Calculated properties

solution-phase reaction H2O2 + SiHF2(OH) → H2O + SiF2(OH)2 (solvent: water), undissociated molecules at 1 mol/L in pure water, no explicit solvent; ωB97M-V/SMD//B3LYP-D4 (remark: checked against only a few measurements); Gibbs free energy of reaction at 25 °C -443.5 kJ/mol; electronic energy change of the reaction -459.8 kJ/mol